Computed values

Compound & Space group & Case & Theory & Remark & Result \\
\hline
a-InGaZnO$_{4}$ with a surface OH coverage of 6.9 per nm² & - & reaction Ru(tmm)(CO)3 → Ru(tmm)(CO)2* + CO (Ru(tmm)(CO)3 = tricarbonyl(trimethylenemethane)ruthenium) at a full inhibitor layer of butanethiol (bound by BuSH + OH* → C4H9S* + H2O; 5.2 per nm²), cell footprint 1.16 nm², gas pressure set to 10 Pa & transition-state theory on optB88-vdW//r2SCAN+rVV10 & not checked against measurements; from a constrained structure, not a true saddle; one patch of a glass that a learned potential made; the final products' energy is unknown; the slab has a lower form; with estimated vibrations & log10 of the net rate per site in s⁻¹, ignoring competing reactions (150 °C) -64.3; log10 of the net rate per site in s⁻¹, ignoring competing reactions (250 °C) -52.1; log10 of the net rate per site in s⁻¹, ignoring competing reactions (350 °C) -43.8 \\
amorphous SiO$_{2}$ surface at a coverage of 4.1 OH per nm² & - & O atom (in a molecule with no bond to the surface; bonded to H and P) of intact adsorbed BuPO3H2, θ = 0.69 nm⁻² & HSE06 ΔSCF on r2SCAN+rVV10 geometries & its lab check passed, but had no case like this; one small patch, and a learned potential made the glass; the surface is metastable, as it has a lower form & core-level O 1s binding energy (from the vacuum level of the adsorbate-free surface, calibrated to one measured line) 539.50 eV; core-level O 1s binding-energy shift (relative to the substrate's own line) 1.33 eV \\
isolated slab with 4 metal-atom layers built from bulk ferroelectric Pca21 HfO$_{2}$ in the (001) orientation & - & bare surfaces, in-plane lattice vectors optimized, as-cleaved areas, polar c-axis, faces assigned from the as-cleaved polarization & HSE06 on r2SCAN+rVV10 geometries & not checked against measurements; the film left that phase as it relaxed, and what it became depends on the search; the k-mesh can miss a band edge & ionisation energy (polarization's positive face) 9.21 eV; ionisation energy (polarization's negative face) 9.21 eV; electron affinity (polarization's positive face) 3.10 eV; electron affinity (polarization's negative face) 3.10 eV; theoretical band gap (counting any surface states) 6.11 eV \\
reaction Ru(Me-amd)2* → Ru(CH3NC(CH3)NCH2)(Me-amd)* + H* on Ru(0001) & - & Me-amd: N,N'-dimethylacetamidinate & RPBE//rev-vdW-DF2 & this method puts whole depositions too far uphill & reaction energy (each species adsorbed separately) -0.28 eV \\
aluminium (Al) & No. 225 & Pd substituting for Al at the (111) coherent twin boundary & r2SCAN (VASP) & - & relaxation volume (far from the fault) -3.4 Å³ \\